Calculated properties

amorphous SiO2 slab terminated with OH at an areal density of 4.1 nm⁻², etch step (*O)2SiF2 + Cl2(g) → (*O)SiClF2 + *OCl (Cl2 breaking the Si-O back bond; once the site has reacted with 1 HF), at the Si that starts bonded to F at 1.57, F at 1.58, O at 1.61 and O at 1.61 Å, whose 1.61 Å bond breaks, 1.45 nm² cell; r²SCAN+rVV10 (remark: one patch of a glass that a learned potential made; one site of one small amorphous model; the surface is metastable, as it has a lower form); r(Si–Cl) (newly formed bond, product): 2.01 Å; r(O–Cl) (newly formed bond, product): 1.69 Å
(111) surface of silicon with one H atop every top-layer Si atom, etch step Cl(g) → Cl (on the site's own Si), with none of the surface's bonds parted (the first reaction of Cl• near the Si-Si back bond of (*Si)3SiCl), 1.15 nm² cell; r²SCAN+rVV10 (remark: its electronic state is in doubt); length of the Si–Cl bond formed in the reaction, in the product geometry: 2.20 Å
Si0.5Ge0.5(100)-2×1 with one Cl saturating the dangling bond of each dimer atom, etch step (*Ge)2(*GeCl)SiCl + HCl(g) → (*Ge)(*GeCl)SiCl2 + *GeH (HCl breaking the Si-Ge back bond), at the Si that starts bonded to Cl at 2.04, Ge at 2.38, Ge at 2.39 and Ge at 2.46 Å, whose 2.38 Å bond breaks, 1.22 nm² cell; r²SCAN+rVV10 (remark: one random arrangement of the alloy); r(Si–Cl) (newly formed bond, product): 2.05 Å; r(Ge–H) (newly formed bond, product): 1.54 Å